First-principles data

1. MgPt4Sn7 (I-42m), (110) surface: DFT-PBEsol surface energy 0.87 J/m²